| compound | symmetry | case | functional | result |
|---|---|---|---|---|
| K6H4ClF | C2/m, #12 | - | GW (G0W0 from PBEsol) | calculated bandgap energy 5.91 eV |
| Sr3Mg9Zn2 | Immm | neutral Mg-on-Zn antisite, 42-atom cell | r²SCAN+D3(BJ)+SOC | density of states within about 0.4 eV of the Fermi energy 0.548 states/eV per atom |